DFT (PBEsol) run on fcc Au Σ83(735)[11-2] STGB (remark: not checked against measurements) finished: work of separation into two free surfaces = 1.82 J m⁻²
RPBE ΔSCF on r²SCAN+rVV10 geometries run on bare, unpassivated (110) NiAl, surface Al atom (bonded to 6 Ni and 4 Al, and to O of the adsorbate; 0.1 Å above the adsorbate-free surface's top heavy atom; one of 2 alike) beside adsorbed atomic O, adsorbate coverage of 1.08 per nm² (remark: its lab check passed, but had no case like this) finished: Al 2p3/2 BE shift from the substrate signal = 0.30 eV
scalar-relativistic MP2 run on aluminum–molybdenum neutral-atom pair in isolation, lowest electronic state found, unrestricted calculation (remark: unlike r2SCAN's) finished: N↑ − N↓ at 0.7 Å separation = 3, N↑ − N↓ at 1.2 Å separation = 1
ωB97M-V/SMD//B3LYP-D4 with no outer waters run on aqueous-phase [Ru(C2H3N3)2(H2O)4]3+, octahedral, doublet, ligand bound by 2 ring N, protonated at ring N ×2; ligand, in any protonation state: 1,2,4-triazole finished: Ru–ligand Wiberg bond order (ring N donor) = 0.53, lowest Ru–O(H2O) WBI = 0.33, greatest Ru–Ow Wiberg index among the water ligands = 0.34
PW6B95-D3(BJ)//ωB97X-D3(BJ) run on gas-phase reaction MoO2Br2 + SiH(NH2)3 → MoH(O)2Br + SiBr(NH2)3, second reactant: a molecular model of a hydride on nitride; surface modeled: silicon nitride (remark: not checked against measurements) finished: enthalpy change from reactants to products at 298 K = 28.1 kJ mol⁻¹
PBEsol with a finer k-mesh on r²SCAN+rVV10 geometries run on P4mm BaTiO3(001) ferroelectric capacitor with VO2-terminated SrVO3(001) top and bottom electrodes in short circuit, abrupt interfaces, cubic-phase perovskite SrVO3 strained to match a single-domain, BaO-terminated film of 17 cation planes (remark: the same calculation in HSE06 missed its lab check; carriers spilled into the film in r2SCAN+rVV10, so barriers and fields reflect a pinned band edge, not the interface) finished: electron Schottky barrier height with polarization pointing away from the interface = 0.37 eV, n-type SBH (polarization into the interface) = -0.11 eV, hole Schottky barrier height with polarization pointing away from the interface = 1.45 eV, hole SBH at the interface on the head side of the polarization vector = 1.92 eV
r²SCAN+rVV10 run on Pt(MeCp)Me3 adsorbed on 4H-SiC(0001), with one OH on each top Si atom, coverage 1.02 per nm², intact (remark: an idealized termination) finished: adsorbate net charge from Bader analysis = 0.02 e, ΔE_vac on adsorption = -0.01 eV
PBEsol ΔSCF on r²SCAN+rVV10 geometries run on pristine Ru(0001), C atom (in C5H4; bonded to 2 C, and to 3 Ru of the surface) of the adsorbed product of the step C5H5* → C5H4* + H* (earlier: Cp is adsorbed alone), adsorbate coverage of 0.99 per nm² (remark: its lab check passed, but had no case like this; the product may have lower forms) finished: BE(C 1s) relative to the Fermi edge with single-line experimental calibration = 283.98 eV
r2SCAN meta-GGA run on Hf1 O4 Zr1 (Cmmm), Zr-site W (W_Zr) (remark: the spin is unsure) finished: number of unpaired electrons per defect of charge +2 = 0.0, number of unpaired electrons per defect of charge +1 = 1, number of unpaired electrons per defect of charge 0 = 2, number of unpaired electrons per defect of charge -1 = 3, on-site magnetic moment of W in the +1 charge state, integrated over the PAW sphere = 0.85 μ_B, on-site magnetic moment of W in the 0 charge state, integrated over the PAW sphere = 1.67 μ_B
r²SCAN-D4//ωB97X-D3(BJ) run on gas-phase dissociative ionization e⁻ + AsMe2(NHMe) → AsMe2 + NHMe⁺ (rearranged) + 2 e⁻ (remark: not checked against measurements) finished: reaction threshold energy from thermochemistry at 0 K = 8.61 eV
DFT (PBEsol) run on tetragonal SnP (remark: not checked against measurements) finished: ħ²ω_p² (Drude, E ∥ a) = 77.1 eV², square of the intraband plasma energy along the c axis = 13.2 eV²
ωB97M-V//r²SCAN+rVV10 run on atomic F adsorbed on Si(111), with one F on each top Si atom, 0.87 adsorbates per nm² (remark: not checked against measurements; an idealized termination; a bond of the surface opens) finished: ΔE_ads (negative means binding) = -3.34 eV, adsorption energy referenced to half a gas-phase F2 molecule = -2.52 eV